When KNaMg2As2 (P4mm) is calculated with DFT-r2SCAN, the electron effective mass m* is 0.17 mₑ.

We ran DFT-PBEsol on SrN3I (P21/m) and found that its static relative permittivity is 11.6.

We ran DFT-PBEsol on Cu4PtTa (F-43m, no. 216) and found that its bulk resistivity at room temperature is 45.3 μΩ·cm.

We ran DFT-r2SCAN on WV4 (R-3m, no. 166) (remark: without LO-TO splitting) and found that its highest-frequency Γ mode without LO–TO splitting is 266 cm-1.